DFT results

According to DD-PBE0 on HSE06 geometries, the Ge_Si–Cu_i complex in Si (charge 0, spin 1/2, about C2v symmetry, nucleus: Si with 4 Si at 2.36 to 2.39 Å and 1 Cu at 2.71 Å, 2.71 Å from the atom with the most spin) (remark: probably depends on the cell's size; the isotropic part lacks core polarization) has a ²⁹Si isotropic hyperfine coupling constant of -25.3 MHz and an A_dip(²⁹Si) (A∥ = A_iso + 2A_dip) of -0.20 MHz.
According to r2SCAN on HSE06 geometries, the C_Si–Ti_Si complex in 4H-SiC (4H polytype, charge -1, spin 1/2, on the quasi-cubic site of Si and the quasi-cubic site of Si, about C1 symmetry, nucleus: Si with 4 C at 1.84 to 1.90 Å, 3.17 Å from the atom with the most spin) (remark: the isotropic part lacks core polarization) has a ²⁹Si isotropic hyperfine coupling constant of -29.8 MHz and an A_dip(²⁹Si) (A∥ = A_iso + 2A_dip) of -1.21 MHz.